Calculations on monoclinic TiTe2O6 in P21/c with r2SCAN meta-GGA yield a formation energy relative to the convex hull of 25 meV/atom, a cohesive energy of 4.73 eV per atom, a theoretical density of 4.80 g/cm^3 and an energy of formation including the spin-orbit interaction of -1.795 eV per atom.

Calculations on YTa4C4 in I4/m with r2SCAN meta-GGA (remark: metallic, and in good metals electrons carry most of the heat) yield a Pugh's ratio B/G of 1.50, a longitudinal wave velocity of 6.08 km s⁻¹, a S-wave velocity V_S of 3.61 km s⁻¹, an average sound speed v_avg of 4.00 km s⁻¹, a Debye temperature θ_D of 505 K and a minimum lattice thermal conductivity of 1.3 W/(m K).